DFT results

TiTa2C3 (P-3m1, No. 164) was studied in GGA-PBEsol, where its calculated band gap equals 0.00 eV.
Within r2SCAN meta-GGA, Zr4CN3 (Cmmm, No. 65) is found to have a calculated band gap of 0.00 eV.
an ordered AlP0.75As0.25(010) slab (Cm, No. 8) (7.8 Å thick) was studied in rev-vdW-DF2, where its calculated band gap equals 1.31 eV.
a MoNb(100) slab (Cmmm, No. 65) (12.9 Å thick) was studied in GGA-PBEsol, where its calculated band gap equals 0.00 eV.
Within GGA-PBEsol, GeC5 (P3m1, No. 156) is found to have a calculated band gap of 0.65 eV.
a hcp elemental lithium(0001) slab (P63/mmc, No. 194) (5.1 Å thick) was studied in GGA-PBEsol, where its calculated band gap equals 0.00 eV. In experiments on bulk Li (phase not stated), the band gap is 0 eV (a metal, no gap).
Within GGA-PBE, a (001)-oriented surface of Si2C (disilicon carbide) (Fd-3m, No. 227) (10.1 Å thick) is found to have a calculated band gap of 0.00 eV.
a GaInPAs(11-20) slab (P3m1, No. 156) (6.2 Å thick) was studied in GLLB-SC, where its calculated band gap equals 2.04 eV.
a VTa2C3(010) slab (C2/c, No. 15) (9.3 Å thick) was studied in GGA-PBE, where its calculated band gap equals 0.00 eV.
Within rev-vdW-DF2, an ultrathin sheet of SnTi2ZrS8 (P2, No. 3) (2-layer) (remark: doubtful: the cells may differ in a second way, such as a distortion that only some of them made, so their differences needn't come from the stated change) is found to have a calculated band gap of 0.28 eV.
GaAlMg3O6 (Cm, No. 8) was studied in B3LYP, where its calculated band gap equals 5.18 eV.
Within HSE06@PBE, an ultrathin sheet of SnMg2Br6 (C2/m, No. 12) (1 monolayer) is found to have a calculated band gap of 3.66 eV.